compound, space group, system, functional, remark, result
Hf-Ni-Al compound Hf2NiAl3, P63/mmc, -, optB88-vdW, -, DOS within ~0.4 eV of EF 0.831 states/eV per atom
Al2B4N5As, R3, "Ge substituting for Al (site 2 of 2), 1 in 8", r2SCAN meta-GGA, -, a-axis lattice constant 4.978 Å; cell parameter along the c axis 15.28 Å; average distance from the dopant site to its 4 nearest neighbors 1.971 Å; ΔV/V (per-atom volumes) 0.416 %
Ru-Sn compound RuSn2, I4/mcm, "Mg_Sn center, site fraction 1/16", HSE06 hybrid DFT, -, energy of substitution 0.10 eV
NiSn, P63/mmc, "(10-10) surface, 13.6 Å film", HSE06 hybrid DFT, doubtful: it includes the strain energy of another functional's geometry, surface energy γ 1.21 J/m2
Sc-Fe-Al compound ScFeAl2, P4/mmm, -, r2SCAN meta-GGA, -, calculated VBM–CBM gap 0.00 eV
La-Rh-Au compound La5Rh2Au, Fmmm, "Pd_Rh center, site fraction 1/8", r2SCAN meta-GGA, -, DOS within ~0.4 eV of EF 1.041 states/eV per atom
YVO3 (yttrium vanadium oxide), Pnma, "P_O center (5-fold site), site fraction 1/24", r2SCAN meta-GGA, -, total spin moment ms of the cell 15 Bohr magnetons; maximum local spin moment 1.616 Bohr magnetons
V4AgTe8, F-43m, -, MACE-MPA-0 (machine-learned potential), -, cell volume per atom 26.5 Å³/atom